r²SCAN gives AuCr2S4 (Fd-3m) a magnetization M of 0.7 μ_B/atom. r2SCAN+rVV10 gives TcClF3 (Cmmm) a magnetization M of 0.0 μ_B/atom.